Computed values

We ran r2SCAN on Siᵢ diffusion in cubic Ta in No. 229 (remark: this method missed its lab check) and found that its highest saddle-point energy relative to the substitutional solute is 3.26 eV. When a Ga atom (neighbours O at 1.78, 1.89 and 1.92 Å; nearest metal Ga at 2.97 Å; 1.65 Å from the defect) with the most spin in its sphere at an O vacancy (charge +1; the missing O was bonded to 4 Ga; nearest metals Ga at 1.7 Å, Ga at 2.1 Å, Ga at 2.2 Å, Ga at 2.3 Å and Ga at 3.3 Å) in Ga₂O₃ (amorphous) is calculated with HSE06 on r²SCAN geometries (remark: a learned potential made the glass; this form is never the stable one in HSE06), the s-projected atomic spin population (PAW sphere) is 0.144 electrons, the p-orbital spin population in the atom's PAW sphere is 0.125 electrons and the d-orbital spin population in the atom's PAW sphere is 0.005 electrons. When an ordered monolayer of the carboxylic acid C13H26O2 (R-COOH → RCOO* + ½ H2, R = dodecyl) on unmodified silver (111) (4.63 molecules/nm², 1 per cell) is calculated with rev-vdW-DF2 (remark: this kind of calculation missed its lab check; such changes were mostly too negative), the Φ_coated − Φ_uncoated is -0.62 eV. When Ruᵢ in hexagonal GaN (total magnetization (μB): 1 for q = +1, 0 for q = 0, metastable minimum for q = +1) is calculated with DD-r²SCAN (remark: one charge is never the lowest (negative U); the spin is unsure), the offset ΔQ of the potential energy curve minima for charge states +1 and 0 is 1.29 amu^½ Å and the max. atomic displacement, +1/0 is 0.10 Å. When the reaction Al(N(CH3)2)2* + TiCpCl3* → Al(N(CH3)2)2Cl* + TiCpCl2* on Al-terminated Al3Ti(110) is calculated with harmonic transition-state theory on optB88-vdW//rev-vdW-DF2 (remark: the same calculation in rev-vdW-DF2 missed its lab check on barriers), the log10(kf/s⁻¹) at 200 °C, per site at unit coverages is 11.0, the log10(kf/s⁻¹) at 300 °C, per site at unit coverages is 11.1, the log10(kf/s⁻¹) at 400 °C, per site at unit coverages is 11.1 and the log10 of the reverse reaction rate per site in s⁻¹ at unit coverages and 300 °C is 3.2. We ran PBEsol on Mo on the Sc sublattice at the Σ5 (310)[001] symmetric tilt GB of Cu3Au-type Al₃Sc (1 solute atom per 1.06 nm²) (remark: not checked against measurements) and found that its Rice-Wang strengthening energy per solute atom (positive = strengthening, negative = embrittling), solute in its most stable site on either fracture surface is 0.13 eV. We ran B3LYP-D4/C-PCM on the first transition state in the aqueous cleavage of the Ga-P bond of Ga(OH)2(H2O)-PH2 (a cluster model of GaP) by acid hydrolysis with H3O⁺ (no further explicit waters, etchant at 1 mol/L, hydrolysis; at this point: 2 H transfers) and found that its Ga–P_LG distance (LG: leaving group) is 2.348 Å and its imag. freq. (abs. value) is 1234 cm^-1. We ran r²SCAN+rVV10 on AlMe2Cl adsorbed on amorphous Si2N2O with 1.7 NH2, 3.4 OH and 3.4 NH per nm² (adsorbed as the whole molecule, 0.85 per square nanometre) (remark: one small patch, and a learned potential made the glass; the surface is metastable, as it has a lower form) and found that its shortest bond from adsorbate Al to surface O is 1.91 Å, its shortest O-H···Cl hydrogen bond length, from surface H to acceptor Cl is 2.09 Å, its largest change in Al–Cl bond distance upon adsorption is 0.096 Å and its largest change in Al–C bond distance upon adsorption is 0.029 Å. When the reaction [C2F3O2]* + HfCl4 → Cl* + [C2F3O2]HfCl3* at a full inhibitor layer of CF3COOH (bound by CF3COOH → C2O2F3* + ½ H2; 6.3 per nm²), less one molecule per cell, on bare Ru(0001) slab (1.57 nm² surface unit cell, gas-phase pressure of 10 Pa) is calculated with transition-state theory on r²SCAN+rVV10 (remark: not checked against measurements; from a constrained structure, not a true saddle; the top may be a constrained point on the way into the layer; with estimated vibrations), the common logarithm of the net per-site reaction rate in s⁻¹ at 150 °C, competition from other reactions ignored is -11.5, the common logarithm of the net per-site reaction rate in s⁻¹ at 250 °C, competition from other reactions ignored is -9.3 and the common logarithm of the net per-site reaction rate in s⁻¹ at 350 °C, competition from other reactions ignored is -7.8. We ran r²SCAN+rVV10 on SiMe3(OMe) adsorbed on amorphous Si3N4 with 4.3 NH2 and 4.3 NH per nm² (coverage 0.86 per nm², intact) (remark: not checked against measurements; one small patch, and a learned potential made the glass; the surface is metastable, as it has a lower form) and found that its E_ads (negative for stable adsorption) is -0.69 eV. When the reaction Si-O + HF → Si-F + H-O of one molecule with one Si-O bond in amorphous MgSiO3 (at one 1.61 Å bond picked as typical, with the attacked Si bonded to 4 O, and the leaving O to 2 Si and 1 Mg at angles of 126° and 130° to the bond, before the molecule comes) is calculated with r²SCAN+rVV10 (remark: a learned potential made the glass), the net atomic charge on the attacked Si (Bader) is 3.24 e and the Bader charge on the leaving O atom is -1.65 e. We ran HSE06 (partly with r²SCAN force constants) + T-matrix and Boltzmann transport on Mg_Ga in 3C-GaP (1×10²⁰ cm⁻³ of defects in the -1 charge state, neglecting phonon-carrier scattering) (remark: the same calculation in r2SCAN missed its lab check on dopants that give free carriers; the defect's scattering is probably a little low) and found that its lattice thermal conductivity κL at 200 K is 89.4 W/(m K), its lattice thermal conductivity κL at 400 K is 48.9 W/(m K) and its lattice thermal conductivity κL at 600 K is 33.8 W/(m K). We ran HSE06 on r²SCAN geometries on Sn-substituted 4H-SiC (P63mc, 6.25% of C atoms replaced, dopant density 3.0×10²¹ cm⁻³) (neutral dopant in a periodic supercell, hexagonal site with 4 Si neighbors, undoped r2SCAN lattice parameters, 3m site symmetry, without SOC) (remark: not checked against measurements; another form is close in energy, and other methods may prefer it; a negative gap means that bands overlap; the doped cell is a semimetal) and found that its theoretical eigenvalue gap between occupied and empty bands of the doped system on the k-mesh used is -0.840 eV. We ran r²SCAN + T-matrix and Boltzmann transport on H_P in zinc-blende AlP in No. 216 (1E20 defects/cm3 of charge +2, H relaxes away from the ideal site, phonon scattering by carriers not included) (remark: this method missed its lab check on dopants that give free carriers) and found that its lattice thermal conductivity at 300 K with defect scattering from the mass difference only is 80.8 W/(m K). We ran TASK on oxygen-vacancy–hydrogen complex near the interface of an amorphous HfO₂ film on amorphous In₃GaZn₂O₈ (d_int = 2.0 Å (in a-HfO₂, from interface #1)) (remark: one site in one model; shallow levels aren't counted; the passivant doesn't stay bonded at the defect; its depth differs with its charge) and found that its stable charge state at the VBM of amorphous In₃GaZn₂O₈ is 3 e and its stable charge state with the Fermi level at the conduction band minimum of a-In₃GaZn₂O₈ is 1 e. When polar orthorhombic (Pca21) HfO2 with Ba on 3.12% of the cation sites and compensating vacancies on 1.56% of the O sites (stress-free, one quasi-random Hf31BaO63 cell, single domain, axis 1 the long one and 3 along the polarization as counted from fluorite) is calculated with r²SCAN+rVV10, the clamped-ion piezoelectric constant e33 is 0.58 C/m², the ion-relaxation contribution to e33 is -1.99 C/m² and the frozen-ion elastic constant C33 is 438 GPa. We ran rev-vdW-DF2 on r²SCAN+rVV10 geometries on In adatom on a free-standing graphene monolayer with one missing C atom (remark: the same calculation in r2SCAN+rVV10 missed its lab check) and found that its E_ads at the most favorable site, referenced to the isolated atom, positive for binding is 2.71 eV, its transition-state energy relative to the isolated atom, for passage through the sheet is 1.62 eV, its energy at the most stable site relative to an adatom on the pristine sheet is -1.77 eV and its energy at the top of the pass-through path measured from the adatom state on the pristine monolayer is 2.56 eV. When the gas-phase dissociative ionization e⁻ + MoO2Cl2(AsH3) → MoO2Cl(AsH3) + Cl⁺ + 2 e⁻ is calculated with B2GP-PLYP-D3(BJ)//ωB97X-D3(BJ) (remark: not checked against measurements), the thermochemical reaction threshold ΔE(0 K) is 16.48 eV. When the AlH(AsH₃) + H⁺ dissociation channel of isolated AlH₂(AsH₃)⁺ is calculated with ωB97M-V//ωB97X-D3(BJ) (remark: not checked against measurements), the fragmentation energy at 0 K is 9.79 eV. We ran ωB97M-V/SMD//B3LYP-D4 on the reaction of H₃PO₄ with the arsenic-doped oxide model cluster SiF₃-OAs(OH)₂ in water that breaks the Si–O bond (associative pathway, 3 additional explicit waters, etchant concentration 1 mol/L) (remark: this method missed its lab check; a structure keeps a stray imaginary mode) and found that its ΔE(TS3, H transfer) relative to isolated reactants is -48.3 kJ mol⁻¹. When the gas-phase reaction RhCl(PF3)2 → Rh(PF3)2 + Cl is calculated with RPBE//PBE0-D3(BJ) (remark: not checked against measurements), the 298 K enthalpy of reaction is 331.2 kJ mol⁻¹. We ran optB88-vdW//rev-vdW-DF2 on the elementary step C₂H₂* + O* → CHC* + OH* on Ir(211) (remark: the same calculation in rev-vdW-DF2 missed its lab check) and found that its Ea relative to separately adsorbed reactants is 1.94 eV. We ran r²SCAN ΔSCF on the Hᵢ–Hᵢ pair in A-type La₂O₃ (charge +2, on the O site with 4 La at 2.37 to 2.45 Å, atom: O with 1 H at 0.99 Å, 6 La at 2.64 to 3.05 Å and 1 O at 2.68 Å, 1.0 Å from the defect) (remark: such values missed their lab check) and found that its O 1s XPS chemical shift vs. the equivalent site in the defect-free crystal is 2.60 eV, its O 1s core-level binding energy shift relative to the average over O sites in the perfect crystal is 2.34 eV, its initial-state contribution to the O 1s core-level shift relative to the same site in the perfect crystal is 1.67 eV and its screening contribution to the O 1s binding-energy shift with respect to the corresponding site in the pristine crystal is 0.93 eV. When an additional O atom in a-Ir₄₅Ta₅₅ (averaged over supercells, no ZPE correction) is calculated with RPBE on rescaled r²SCAN geometries (remark: not checked against measurements; for H in metallic glasses such barriers are mostly above the measured ones; a learned potential made the glass), the per-atom permeation barrier with respect to gaseous triplet O₂ is -1.01 eV.